First-principles data

With TASK on r²SCAN geometries, we obtain for rhombohedral InGaZnO<sub>4</sub> (R3m) with Ti substituting for 25% of the Zn (3.1×10²¹ dopants per cm³) (Ga and Zn ordered into separate layers, periodic impurities in the neutral charge state, lattice vectors from r2SCAN before doping, SOC off) (remark: not checked against measurements; dopant states pin the Fermi level, so the carrier count is an estimate) an energy shift of the bottom of the conduction band on doping, with the cores of the host atoms lined up of -0.036 eV, a fraction of spectral weight preserved at the conduction band edge of 97 %, a Ti contribution to the conduction band minimum of 1.0 % and a CBM spin splitting (minority − majority) of 0.082 eV.
Calculations on cubic SiC (3C, F-43m) doped with 7.6×10²⁰ cm⁻³ Ge (1.56% of the C sites) (neutral dopants arranged periodically, fixed undoped r2SCAN cell, without spin-orbit interaction) with HSE06 on r²SCAN geometries (remark: not checked against measurements) yield an energy shift of the bottom of the conduction band on doping, with the cores of the host atoms lined up of -0.017 eV, a fraction of spectral weight preserved at the conduction band edge of 99 % and a Ge contribution to the conduction band minimum of 1.3 %.
Calculations on 3C-SiC (F-43m) with N on 3.12% of the Si sites (1.5×10²¹ cm⁻³) (periodic array of neutral dopants, at the undoped r2SCAN lattice, site symmetry 3m, no spin-orbit coupling) with HSE06 on r²SCAN geometries (remark: not checked against measurements) yield an energy shift of the bottom of the conduction band on doping, with the cores of the host atoms lined up of 0.132 eV, a fraction of spectral weight preserved at the conduction band edge of 91 %, a N contribution to the conduction band minimum of 1.7 % and a CBM spin splitting (minority − majority) of -0.040 eV.
With r2SCAN, we obtain for 3C-SiC (space group F-43m) doped with 3.0×10²¹ cm⁻³ N occupying 6.25% of the Si sites (without spin-orbit coupling, r2SCAN cell size and shape kept as before doping, periodically spaced neutral dopants, local point group 3m) (remark: not checked against measurements) an energy shift of the bottom of the conduction band on doping, with the cores of the host atoms lined up of 0.261 eV, a fraction of spectral weight preserved at the conduction band edge of 83 %, a N contribution to the conduction band minimum of 2.6 % and a CBM spin splitting (minority − majority) of -0.045 eV.